Simulation summary

- CHf (space group Fm$\bar{3}$m), V_Hf–F complex: RPBE on rescaled r2SCAN geometries (remark: not checked against measurements; the lone vacancy reconstructs, with host C displaced off the lattice sites) log₁₀ c$_v$ for 50% F trapping at 100 °C (c$_v$ in vacancies per host atom) -68.7, log₁₀ c$_v$ for 50% F trapping at 400 °C (c$_v$ in vacancies per host atom) -37.6, log₁₀ c$_v$ for 50% F trapping at 800 °C (c$_v$ in vacancies per host atom) -23.3
- N$_2$TaTi (space group I4$_1$/amd), V_Ta–F complex: PBEsol on rescaled r2SCAN geometries (remark: not checked against measurements; the real crystal is probably full of vacancies, unlike this ideal one; the lone vacancy reconstructs, with one Ti atom moved from its own site to a site of Ta) log₁₀ c$_v$ for 50% F trapping at 100 °C (c$_v$ in vacancies per host atom) -28.1, log₁₀ c$_v$ for 50% F trapping at 400 °C (c$_v$ in vacancies per host atom) -15.5, log₁₀ c$_v$ for 50% F trapping at 800 °C (c$_v$ in vacancies per host atom) -9.7
- B$_2$Hf (space group P6/mmm), V_Hf–F complex: r2SCAN+rVV10 on rescaled r2SCAN geometries (remark: not checked against measurements) log₁₀ c$_v$ for 50% F trapping at 100 °C (c$_v$ in vacancies per host atom) -43.3, log₁₀ c$_v$ for 50% F trapping at 400 °C (c$_v$ in vacancies per host atom) -24.6, log₁₀ c$_v$ for 50% F trapping at 800 °C (c$_v$ in vacancies per host atom) -16.0